unsupported 8-cation-layer (011) slab cleaved from ferroelectric o-HfO2 (Pca21), polar axis c, with 1 × (OH⁻ added on the positive face and H⁺ added on the negative face) per 37 Å² cell; r²SCAN+rVV10 (remark: not checked against measurements); bulk-normalized polar displacement at the slab center (component along the bulk polarization) 107 %; in-plane cation–anion polar displacement magnitude δ∥ at the film center 0.216 Å; polar cation shift u⊥ w.r.t. anions (film center, toward the + face) 0.218 Å
unsupported 6-cation-layer (010) slab cleaved from ferroelectric o-ZrO2 (Pca21), polar axis c, with 1 NH3 taken up on each face per 27 Å² cell; r²SCAN+rVV10 (remark: not checked against measurements); bulk-normalized polar displacement at the slab center (component along the bulk polarization) 112 %; in-plane cation–anion polar displacement magnitude δ∥ at the film center 0.324 Å; unsigned cation–anion polar displacement along the film normal at mid-thickness 0.000 Å
unsupported 5-cation-layer (111) slab cleaved from ferroelectric o-Hf0.5Zr0.5O2 (Pca21), polar axis c, Hf and Zr in alternate planes, at -3% biaxial strain, with 1 × (OH⁻ added on the positive face and H⁺ added on the negative face) per 43 Å² cell; r²SCAN+rVV10 (remark: not checked against measurements); bulk-normalized polar displacement at the slab center (component along the bulk polarization) 101 %; in-plane cation–anion polar displacement magnitude δ∥ at the film center 0.248 Å; polar cation shift u⊥ w.r.t. anions (film center, toward the + face) 0.193 Å